Sc5ZnAl4 in P4/mmm was studied in r2SCAN, where its elastic stiffness C11 equals 107 GPa, its elastic stiffness C12 equals 66.6 GPa, its elastic stiffness C13 equals 72.9 GPa, its elastic stiffness C33 equals 101 GPa, its elastic stiffness C44 equals 95.6 GPa and its elastic stiffness C66 equals 94.7 GPa.

CsCa(NO2)3 in R3 was studied in r2SCAN, where its elastic stiffness C15 equals 0.3 GPa.

ScPd2Au6 in C2/m was studied in r2SCAN, where its elastic stiffness C46 equals -1.2 GPa.

Within r²SCAN+rVV10, In2Se3 in C2/m is found to have an elastic stiffness C11 of 88.6 GPa, an elastic stiffness C12 of 23.2 GPa, an elastic stiffness C13 of 22.8 GPa, an elastic stiffness C22 of 83.8 GPa, an elastic stiffness C23 of 21.6 GPa and an elastic stiffness C33 of 79.0 GPa.